Q: What does optB86b-vdW give for a bilayer of SnSSe (S-Sn-Se from the bottom) on SnS2 in AbC AcB stacking (sites lettered from the bottom, anions in capitals, strained to a common lattice) (remark: not checked against measurements)?
A: The valence-band maximum (VBM) vs. vacuum above the slab is -5.995 eV and the conduction band minimum relative to the top vacuum level is -5.282 eV.

Q: What does r²SCAN ΔSCF on HSE06 geometries give for a Si atom (bonded to 3 C at 1.87 to 2.01 Å; 1.8 Å from the defect's centre; 3.5 Å into the 4H-SiC from the interface at the Si face (0001) of 4H-SiC) at a C vacancy (charge 0; 3.8 Å into the 4H-SiC from the interface at the Si face (0001) of 4H-SiC) in a stack of SiO2 on the basal planes of 4H-SiC (remark: atoms' shifts narrowly missed their lab check; one small model of the interface; the frozen core made Si's shifts 12% too large in test molecules)?
A: The Si 2p core-level shift relative to the same atom in the defect-free structure is -0.22 eV.

Task: estimate the r2SCAN meta-GGA result for an O vacancy near the amorphous SiO2/β-Ga2O3(-201) interface (6.1 Å into the β-Ga2O3 from interface 1, total charge 0, reaction: the O vacancy + H2 → 2 H on its cations) (remark: one path at one site in one model; the H2 is bound to the site; not checked against measurements).
Answer: activation energy of the reverse reaction 1.63 eV

Q: What does r2SCAN meta-GGA give for an O atom (bonded to 2 Ga and 1 Zn at 1.84 to 1.94 Å) in amorphous Ga-Zn mixed oxide with a molar Ga-to-Zn ratio of 2:1 (defect-free, quenched sample 3) (remark: such values missed their lab check; a learned potential made the glass)?
A: The oxygen-17 quadrupolar coupling C_Q is 6.14 MHz and the η (EFG) is 0.11.